We ran r2SCAN+rVV10 on a wurtzite-phase Al0.86B0.14N (0001) layer between two grounded V-terminated VN (111) contacts (8 cation planes thick, ordered alloy with zigzag chains of the rarer cation, rock-salt VN strained to fit the film, single domain, at the interface that the polarization points away from) (remark: not checked against measurements; an interface reacted) and found that its 2D density of N(film)···V(electrode) close contacts is 19.7 per nm², its closest N(film)···V(electrode) contact is 2.05 Å, its mean interfacial bond length between film N and electrode V is 2.25 Å, its 2D density of Al(film)···V(electrode) close contacts is 23.3 per nm², its closest Al(film)···V(electrode) contact is 2.60 Å and its mean interfacial bond length between film Al and electrode V is 2.96 Å.